DFT results

When indium impurity atoms dissolved in titanium diboride (TiB₂) [P6/mmm] (chemical-potential range limited by precipitation of the pure elements or by vacancies forming spontaneously, without other compounds as competing phases) is calculated with RPBE on r2SCAN geometries (remark: the same calculation in r2SCAN missed its lab check; may not be converged with the cell's size; this route is in doubt), the Ti-rich equilibrium activation enthalpy of diffusion via V_Ti, with its most stable site as the zero of energy is 10.11 eV and the activation energy for Ti-vacancy-mediated diffusion at equilibrium under B-rich conditions, referenced to the most stable site is 7.00 eV.